Simulation summary

r2SCAN+rVV10//rev-vdW-DF2 predicts that Ru(C2H5)Cp adsorbed on Ru(10-11) (remark: the same calculation in rev-vdW-DF2 missed its lab check) has a formation energy relative to Ru(s), CH<sub>4</sub>(g) and H<sub>2</sub>(g) of 5.73 eV.
RPBE//rev-vdW-DF2 predicts that SiF on Mo(110) with 14.3 preadsorbed Si atoms per nm² (simulation cell of 1.12 nm² in the surface plane) (remark: the same calculation in rev-vdW-DF2 missed its lab check on clean surfaces) has a formation energy referenced to gas-phase HF, SiH<sub>4</sub> and H<sub>2</sub> of -1.04 eV and a change in adsorption energy relative to the clean surface (positive = weaker binding) of 1.23 eV.
HSE06 predicts that O interstitial defect in a low-density amorphous InGaZnO<sub>4</sub> network (4.75 g cm⁻³) (at a site where it rests at charge 0 as a peroxide ion, with O bonded to Ga at 1.84 Å, and O bonded to Zn at 1.90 Å, In at 2.18 Å, Fermi level at the conduction band minimum, against ½O2) (remark: a learned potential made the glass; not checked against measurements, and a related check on crystals missed; one site in one model) has a formation energy in charge state 0 of 0.71 eV and a formation energy in charge state -2 of -1.14 eV.